crystal & space group & system & theory & largest paramagnetic-state d-shell local moment at long times [Bohr magnetons] & largest instantaneous d-shell magnetic moment [Bohr magnetons] \\
\hline
Zr3TiMoC5 & Cm & neutral C vacancy (site 2 of 5), 30-atom cell & PBEsol+DMFT & 0.126 & 1.738 \\